Computed values

The (112̄0) surface plane of rhombohedral Ti₃PtN (R3̄c) was studied in DFT-r2SCAN, where its workfunction equals 2.82 eV.
The (120) surface of ZrSb2 (Pnnm) was studied in DFT-r2SCAN, where its workfunction equals 4.31 eV.
Within DFT-r2SCAN, the (213̄0) surface plane of trigonal Ti₁₀GeSb₆ (P3̄1m) is found to have a workfunction of 4.29 eV.
The (010) surface of Gd2Al3 (Fdd2) was studied in DFT-r2SCAN, where its workfunction equals 3.36 eV.
The (112̄0) surface plane of NiAs-type PtPb was studied in DFT-r2SCAN, where its workfunction equals 4.32 eV.
Within DFT-r2SCAN, the (010) surface plane of orthorhombic TaRu₂ (Pnma) is found to have a workfunction of 4.56 eV.
The (001) surface plane of tetragonal Pd₄Se (P4̄2₁c) was studied in r2SCAN+rVV10, where its workfunction equals 4.99 eV.
Within r2SCAN+rVV10, the (100) surface plane of monoclinic BiAuTe (C2/m) is found to have a workfunction of 4.18 eV.